Computed values

In the lab, BeSe (F-43m) shows a band gap of 4.0 eV. When zincblende BeSe (F-43m) is calculated with LAK, the calculated band gap is 3.56 eV. When GaGe2Sb (I-42d) (at 3 GPa) is calculated with HSE, the calculated band gap is 0.59 eV. When Cd2HgZn3S6 (P3m1) is calculated with HSE, the calculated band gap is 1.89 eV. When TiMoSSe3 (P3m1) is calculated with vdW-DF3-opt2, the calculated band gap is 0.00 eV. We ran r²SCAN on MgHfP2 (R-3m) and found that its calculated band gap is 0.00 eV. When Y4Te3Se2S2 (C2) is calculated with DD-RSH-CAM, the calculated band gap is 2.33 eV. When SrLaAu2P2 (P-3m1) (uniaxial [11-20] strain of -3.6%) is calculated with r²SCAN, the calculated band gap is 0.00 eV. We ran DSH on K2Li2PtO4 (C2/m) (uniaxial [001] strain of +0.5%) and found that its calculated band gap is 4.83 eV.